wurtzite ZnO [P63mc], vacancy of O next to a vacancy of Zn, charge +1, spin 1/2, about C1 symmetry, nucleus: Zn with 4 O at 1.93 to 1.99 Å, 1.99 Å from the atom with the most spin
functional: DD-PBE0 on HSE06 geometries
remark: the isotropic part lacks core polarization
isotropic hyperfine coupling constant of ⁶⁷Zn: -20.3 MHz
⁶⁷Zn anisotropic hyperfine constant b (A∥ = a + 2b): -2.03 MHz

IGZO (InGaZnO$_4$) [P2/m], Au dopant on a Ga site, Ga and Zn ordered in rows, charge +1, spin 1/2, about Cs symmetry, nucleus: Zn with 4 O at 1.95 to 2.00 Å, 2.0 Å from the atom with the most spin, mean of 2 alike
functional: DD-PBE0 on HSE06 geometries
remark: the isotropic part lacks core polarization
isotropic hyperfine coupling constant of ⁶⁷Zn: -11.0 MHz
⁶⁷Zn anisotropic hyperfine constant b (A∥ = a + 2b): 1.93 MHz